The (10-10) surface plane of Li-Mg compound LiMg2 (space group #155) (7.9 Å thick film) was studied in LDA, where its work function equals 2.91 eV.